First-principles data

compound & space group & functional & result \\
\hline
Sc5GeO5 & C2/m & r2SCAN & volume-normalised absorption cross-section of a small spherical particle in water over 400–700 nm 8.9 μm²/μm³; volume-normalised absorption cross-section of a small spherical particle in water over 700–1350 nm 10 μm²/μm³ \\
orthorhombic YZn$_{2}$Ga & Amm2, orthorhombic & r2SCAN & mean atoms-in-molecules (AIM) charge on Y 1.59 e; mean atoms-in-molecules (AIM) charge on Zn -0.46 e; mean atoms-in-molecules (AIM) charge on Ga -0.66 e \\
monoclinic AgInTeS & Cc, monoclinic & r2SCAN+rVV10 & stiffness matrix element C$_{46}$ -1.1 GPa \\
trigonal BaTiRuO$_{6}$ & P312, trigonal & r2SCAN & net magnetic moment μ 0.00 Bohr magnetons per atom \\
tetragonal ScNiCuSi$_{2}$ & I$\bar{4}$m2, tetragonal & r2SCAN & ε″ (interband, 0.5 eV) 34; ε″ (interband, 0.75 eV) 38; ε″ (interband, 1 eV) 24; ε″ (interband, 1.25 eV) 17; ε″ (interband, 1.5 eV) 13; ε″ (interband, 2 eV) 13 \\
tetragonal La$_{2}$Sn & I4/mmm, tetragonal & r2SCAN & unscreened Drude plasma energy 2.06 eV; energy of the lowest plasmon mode 9.60 eV; opaque-surface solar absorptance α$_{sol}$ 44 %; T$_{lum}$ (film thickness 10 nm) 21 %; ⟨ε$_{2}$^inter⟩ (800–2500 nm) 35 \\
Ho2Si2O7 & Pnma & r2SCAN shifted to the HSE06 gap & long-wavelength index of refraction 1.73; clamped-ion dielectric permittivity ε(∞) 2.99; refractive index at a wavelength of 589 nm 1.74; Δn (long-wavelength limit) 0.011; Δn(589 nm) 0.012; V$_{d}$ 67 \\
orthorhombic Ti$_{3}$CrB$_{4}$ & Pmmm, orthorhombic & r2SCAN & Ti 3d contribution to N(E$_{F}$) in states per eV per Ti atom 0.48; Cr 3d contribution to N(E$_{F}$) in states per eV per Cr atom 0.74; B 2p contribution to N(E$_{F}$) in states per eV per B atom 0.055 \\
rhombohedral CsTe$_{2}$O$_{6}$ & R$\bar{3}$m, rhombohedral & r2SCAN & m*$_{DOS}$ (electrons) 0.39 m0; effective density of states in the conduction band at 300 K 6e+18 cm⁻³; CB1–CB2 separation 1.83 eV; effective mass of a hole (m*$_{h}$) 0.72 m0; DOS effective mass m*$_{DOS}$ (holes) 4.6 m0; VB effective density of states at 300 K 2.5e+20 cm⁻³ \\
triclinic C$_{10}$H$_{5}$F$_{3}$N$_{4}$S & P$\bar{1}$, triclinic & r2SCAN+rVV10 & formation enthalpy -0.23 eV per atom \\
Mg2RuAl & P4mm & r2SCAN & mean atoms-in-molecules (AIM) charge on Mg 1.26 e; mean atoms-in-molecules (AIM) charge on Ru -3.08 e; mean atoms-in-molecules (AIM) charge on Al 0.55 e \\
HfBe & Cmcm & r2SCAN & ε″ (interband, 3 eV) 7.0; ε″ (interband, 5 eV) 7.9 \\